Simulation summary

Crystal	System	Method	Remark	Result
polar orthorhombic (Pca21) HfO2 with S on 3.12% of the anion sites	stress-free, Hf32O62S2 cell	PBEsol	not checked against measurements	cell length a 5.259 Å; b lattice parameter 5.054 Å; c-axis lattice parameter 5.054 Å
rock salt Al0.67Sc0.33N with Mg on 4.17% of the cation sites and Ti on 4.17% of the cation sites	stress-free, one quasi-random Al28Sc16Ti2Mg2N48 cell	r²SCAN	not checked against measurements	cell length a 4.237 Å
planar-constrained hexagonal h-ZnS with 8.33% of the cations replaced by Cd	stress-free, one quasi-random Zn44Cd4S48 cell	LDA	not checked against measurements	cell length a 3.937 Å; c-axis lattice parameter 5.618 Å
Al0.75Sc0.25N, layered hexagonal, buckling suppressed by constraint, Si dopant on 6.25% and compensating V_cation on 2.08% of cation sites	clamped to the wurtzite phase's (0001) plane at 0% biaxial strain, one quasi-random Al32Sc12Si3N48 cell	LDA	not checked against measurements	cell length a 3.194 Å; c-axis lattice parameter 4.421 Å
ZnO, layered hexagonal, buckling suppressed by constraint, La dopant on 4.17% and compensating V_cation on 2.08% of cation sites	stress-free, one quasi-random Zn45La2O48 cell	r²SCAN	not checked against measurements	cell length a 3.441 Å; c-axis lattice parameter 4.505 Å
ZrO2 (polar orthorhombic, Pca2_1) co-doped with La on 3.12% and Sc on 3.12% of cation sites, with charge-compensating vacancies on 1.56% of the O sublattice	stress-free, one quasi-random Zr30LaScO63 cell	r2SCAN+rVV10	not checked against measurements	cell length a 5.278 Å; b lattice parameter 5.067 Å; c-axis lattice parameter 5.105 Å
zinc blende ZnO with Na on 25% of the cation sites and In on 25% of the cation sites	stress-free, one quasi-random Zn24Na12In12O48 cell	r²SCAN	not checked against measurements	cell length a 4.770 Å
Zn/Zr co-doped rocksalt Al0.75Sc0.25N with 2.08% Zn and 2.08% Zr on the cation sites	stress-free, one quasi-random Al34Sc12ZrZnN48 cell	LDA	not checked against measurements	cell length a 4.157 Å